Task: estimate the AM05 result for tetragonal CoPt3Si4Zr2 (P-4m2, #115).
Answer: density of states N(E) averaged over approximately E_F ± 0.4 eV 0.330 states/eV per atom

Task: estimate the AM05 result for neutral antisite Co on the Fe sublattice (site 5 of 5) in orthorhombic B4CoFe7 (Amm2, #38) (supercell size: 36 atoms).
Answer: density of states N(E) averaged over approximately E_F ± 0.4 eV 0.857 states/eV per atom, spin polarization near E_F -21.17 %, M_tot per cell 40.99 μB and highest spin magnetic moment among all atomic sites 2.058 μB

Q: What does HSE give for monoclinic InMgSc2 (C2/m, #12)?
A: The density of states N(E) averaged over approximately E_F ± 0.4 eV is 0.582 states/eV per atom, the G_H is 44.45 GPa, the VRH-averaged elastic modulus E is 108.1 GPa, the Poisson's ratio ν_H in the Hill approximation is 0.215, the polycrystalline P-wave velocity is 5.387 km/s and the polycrystalline shear wave velocity is 3.244 km/s.

Task: estimate the optB88-vdW result for rhombohedral GaIr3La2 (R-3m, #166).
Answer: density of states N(E) averaged over approximately E_F ± 0.4 eV 0.554 states/eV per atom

Q: What does SCAN+rVV10 give for tetragonal AgPt9Ta2 (P4/mmm, #123)?
A: The density of states N(E) averaged over approximately E_F ± 0.4 eV is 0.418 states/eV per atom.

Task: estimate the LDA result for PtNi2Cu5 (Pbam).
Answer: density of states N(E) averaged over approximately E_F ± 0.4 eV 0.829 states/eV per atom

Q: What does vdW-DF-cx give for a neutral Ti monovacancy in orthorhombic N6NbTiW4 (Pmm2, #25) (supercell size: 48 atoms)?
A: The density of states N(E) averaged over approximately E_F ± 0.4 eV is 0.365 states/eV per atom.

Q: What does GGA-PBEsol give for substitutional Hf on the Zr site (next to 3 N) in rhombohedral CNZr3 (R3m, #160) (1/21 substitution)?
A: The density of states N(E) averaged over approximately E_F ± 0.4 eV is 0.541 states/eV per atom.

Task: estimate the GGA-PBEsol result for cubic Cd4Lu3Ni16Y (P-43m, #215).
Answer: density of states N(E) averaged over approximately E_F ± 0.4 eV 0.864 states/eV per atom and mixing energy relative to YNi4Cd and LuNi4Cd in the F-43m structure 0.212 meV per atom

Q: What does GGA-PBEsol give for substitutional Al on the Sn site in cubic Ba4O12PbSn3 (Im-3m, #229) (1/6 substitution)?
A: The density of states N(E) averaged over approximately E_F ± 0.4 eV is 0.464 states/eV per atom.

Q: What does r²SCAN give for orthorhombic AuCu7In (Imm2, #44)?
A: The density of states N(E) averaged over approximately E_F ± 0.4 eV is 0.293 states/eV per atom.

Q: What does GGA-PBEsol give for substitutional Hf on the Sr site (next to 4 P and 3 Pt) in orthorhombic PPt3Sr4 (Pmm2, #25) (1/16 substitution)?
A: The density of states N(E) averaged over approximately E_F ± 0.4 eV is 0.401 states/eV per atom.

Task: estimate the rVV10 result for Hf substituting for V in Nb6VAl (Pm-3) (1 in 4).
Answer: density of states N(E) averaged over approximately E_F ± 0.4 eV 1.063 states/eV per atom

Task: estimate the r²SCAN+D3(BJ) result for a neutral Ga monovacancy (4-fold site) in tetragonal ordered CaIn0.5Ga1.5Al2 (P-4m2, #115) (supercell size: 40 atoms).
Answer: density of states N(E) averaged over approximately E_F ± 0.4 eV 0.251 states/eV per atom

Q: What does BEEF-vdW give for CaCu9Cd2 (P4/mbm)?
A: The density of states N(E) averaged over approximately E_F ± 0.4 eV is 0.344 states/eV per atom.

Task: estimate the r²SCAN+D3(BJ) result for substitutional Se on the Si site in 1T-silicon ditelluride (x_Se = 11.1%).
Answer: density of states N(E) averaged over approximately E_F ± 0.4 eV 0.367 states/eV per atom

Task: estimate the GGA-PBEsol result for neutral interstitial C in tetragonal La2P2Pd5 (P4/mmm, #123) (supercell size: 36 atoms).
Answer: density of states N(E) averaged over approximately E_F ± 0.4 eV 0.351 states/eV per atom

Q: What does HSE give for a neutral Yb vacancy in YbRu2Si2 (I4/mmm) (25-atom cell)?
A: The density of states N(E) averaged over approximately E_F ± 0.4 eV is 0.653 states/eV per atom.

Task: estimate the GGA-PBEsol result for a neutral N interstitial in La6RhSb2 (P31m) (27-atom cell).
Answer: density of states N(E) averaged over approximately E_F ± 0.4 eV 1.067 states/eV per atom

Task: estimate the GGA-PBEsol result for Mn substituting for Cr in Y2CrFe (R3m) (1 in 7).
Answer: density of states N(E) averaged over approximately E_F ± 0.4 eV 1.127 states/eV per atom

Q: What does r²SCAN give for a neutral Y-on-In antisite in YPdAuIn (F-43m) (32-atom cell)?
A: The density of states N(E) averaged over approximately E_F ± 0.4 eV is 0.454 states/eV per atom.

Task: estimate the LDA result for a neutral Ta-on-Hf antisite in a sheet of HfZrTaSe6 (36-atom cell).
Answer: density of states N(E) averaged over approximately E_F ± 0.4 eV 0.355 states/eV per atom

Task: estimate the LDA result for a neutral Zr monovacancy in cubic Cu4ZnZr (F-43m, #216) (supercell size: 24 atoms).
Answer: density of states N(E) averaged over approximately E_F ± 0.4 eV 0.483 states/eV per atom

Q: What does EV93 give for neutral interstitial Se in monoclinic ordered Hf0.5Ti0.5Se1.5Te0.5 (P21/m, #11) (supercell size: 24 atoms)?
A: The density of states N(E) averaged over approximately E_F ± 0.4 eV is 0.307 states/eV per atom.